Formula  Symmetry  Functional  Remark  Formation enthalpy [eV atom⁻¹]
Nb2 Si6 Ta1  C222  MS-B86bl  doubtful: it includes the strain energy of another functional's geometry  -0.50
Au5 Hf1  C2/m  r2SCAN meta-GGA  -  -0.30
Al1 Cu1 Zr1  P6̄m2  DFT (PBEsol)  -  -0.40
Co2PtNi8  C2/m  PET-OMat-S (machine-learned potential)  -  -0.03
Al1 La1 O6 Y2  R3  DFT (PBEsol)  -  -3.44
Nb3 Te1  Pm3̄n  rSCAN  doubtful: it includes the strain energy of another functional's geometry  -0.25
As1 Ba6 Br4 Cl2 Sb1  I4/mmm  DFT (PBEsol)  -  -1.96
Cl1 Cr2 I1 Se2  Pmm2  DFT-LDA  doubtful: it includes the strain energy of another functional's geometry  -0.69
ordered Cd₀.₅Hg₀.₅S  P4̄m2  r2SCAN meta-GGA  -  -0.52
Co1 Ru4 Ta2 Ti3  P4mm  HSE06 hybrid DFT  doubtful: it includes the strain energy of another functional's geometry  -0.59
Ag1 In7  P6̄m2  DFT (PBEsol)  -  0.05
Fe3 Ga2  R3̄m  vdW-DF-cx  doubtful: it includes the strain energy of another functional's geometry  -0.07